Q: What does DFT-PBEsol give for CdHgZn2S3Se [Cm]?
A: The hole eff. mass (directional harmonic avg.) is 0.234 m₀, the polycrystalline shear modulus in the Voigt-Reuss-Hill approximation is 22.32 GPa, the E_Hill is 60.11 GPa, the highest Gamma-point phonon wavenumber of the calculated cell is 311.3 cm-1, the energy relative to the composition-weighted average of Hg2Zn2S3Se and Cd2Zn2S3Se in their Cm forms is -1.726 meV/atom and the polycrystalline Poisson's ratio ν (Hill average) is 0.346.